First-principles data

r2SCAN gives orthorhombic barium silicide (Pnma) (ε_biax = -0.8% in the (010) plane) (remark: doubtful) a static dielectric constant of 17.3. PBEsol predicts that Cs2PbCl2At2 (I4/mmm) has a static dielectric constant of 11.4. r2SCAN gives Rb2ZrF4Cl2 (C2/m) a static dielectric constant of 6.8. r2SCAN gives YAgSe2 (yttrium silver selenide) (P2/m) (lattice parameters set to YAgS2 values) a static dielectric constant of 13.6.